P63/mmc PtSb(10-10) deposited on Fm-3m GeTe(100) was studied in r2SCAN+rVV10, where its shortest interfacial contact distance equals 2.84 Å and its interface dipole potential step ΔV equals 0.07 eV.